compound & space group & case & functional & result \\
\hline
TiIrPd$_2$Si$_4$ & Pm & -1% biaxial strain in the (001) plane & DFT-PBEsol & longest Ti bond length in the first coordination shell 2.484 Å; (001) out-of-plane strain 1.127 % \\
TiIr$_2$PtSi$_4$ & Pm & -1% uniaxial strain along [010] & DFT-r2SCAN & longest Ti bond length in the first coordination shell 2.655 Å; mean transverse normal strain 0.529 % \\
ZrTiCu$_2$ & Cm & -0.5% uniaxial strain along [001] & DFT-PBEsol & longest Ti bond length in the first coordination shell 3.191 Å; mean transverse normal strain 0.240 % \\
ZrTiO$_4$ & Cm & +1.2% biaxial strain in the (010) plane & DFT-PBEsol & longest Ti bond length in the first coordination shell 2.259 Å; (010) out-of-plane strain -0.943 % \\